boron phosphide (space group F-43m), interstitial-type Frank partial dislocation, Burgers vector 1/3⟨111⟩, line along ⟨110⟩, fault plane (111), core structure: 5/7 ring, with every atom fourfold, dipole array with cores 16 Å apart / r2SCAN (remark: not checked against measurements; the cell has little or no gap, so it may not be converged) / shortest B-P bond length at the P core 1.86 Å / d_max(B–P) at the P core 2.24 Å / minimum P-P bond length at the P core 2.14 Å / largest P–P bond distance at the P core 2.35 Å